First-principles data

r2SCAN run on SiC (space group P63mc), 4H, relaxed (pure) shear in the (0001)[2-1-10] system finished: strain normal to the shear plane at 1.4% shear strain = 0.0 %, strain normal to the shear plane at 3.5% shear strain = 0.0 %, strain normal to the shear plane at 7% shear strain = 0.1 %, strain normal to the shear plane at 10.5% shear strain = 0.2 %, strain normal to the shear plane at 14% shear strain = 0.3 %, strain normal to the shear plane at 17.5% shear strain = 0.5 %
r2SCAN run on Ge (space group Fd-3m), under (001)[100] shear, all other stress components relaxed finished: strain normal to the shear plane at 21% shear strain = 2.9 %, strain normal to the shear plane at 23.6% shear strain = 3.2 %, strain normal to the shear plane at 24.5% shear strain = 3.2 %, strain normal to the shear plane at 26.2% shear strain = 3.1 %, strain normal to the shear plane at 28% shear strain = 2.8 %